Simulation summary

rhombohedral Ga₄Br₇ [R3̄m, #166] by PET-MAD-S 1.6 (machine-learned potential) → volume 32.3 Å³/atom
Ca2HfZrO6 [P4/mmm] by GGA-PBEsol → lowest optical phonon at the zone centre (negative if imaginary) -174.4 cm⁻¹
monoclinic ordered PtS₀.₇₅Se₀.₇₅Te₀.₅ [Pm, #6], [010] axis strained uniaxially by +0.8% by GGA-PBE → density of states within about 0.4 eV of the Fermi level 0.233 states/eV per atom
orthorhombic barium metatitanate [C222₁, #20] by GGA-PBE → lattice constant a 5.852 Å, lattice constant b 10.01 Å, lattice constant c 14.14 Å, density 5.610 g/cm³, mean distance to the nearest neighbour 2.086 Å, shortest distance from O to its first shell of neighbours 1.856 Å; vs experimental value: BaTiO3 (perovskite, P4mm): density = 6 g/cm³ (approximate)